formula & theory & remark & activation barrier from the separately adsorbed reactants [eV] \\
\hline
*CH$_3$CH$_2$OH + *O → *CH$_3$CH$_2$O + *OH on Ru(0001) & optB88-vdW//rev-vdW-DF2 & the same calculation in rev-vdW-DF2 missed its lab check & 0.47 \\
the reaction CH3OH* + Br* → CH3O* + HBr* on Mo(321) & rev-vdW-DF2 & this method missed its lab check & 1.18 \\